According to HSE12s, the scandium bismuth selenide Sc6BiSe3 (space group P2_1/m, #11) has a density of states N(E) averaged over approximately EF ± 0.4 eV of 0.536 states/eV per atom.

According to optB88-vdW, a neutral tellurium monovacancy (V(Te)) in iridium gold telluride Ir2AuTe4 (space group Fd-3m, #227) (periodic cell with 56 atoms) has a density of states N(E) averaged over approximately EF ± 0.4 eV of 0.388 states/eV per atom.